Computed values

| Formula | Symmetry | Method | Volume [Å³/atom] |
|---|---|---|---|
| BaCu$_{2}$Al | C2/m | HSE06 | 23.5 |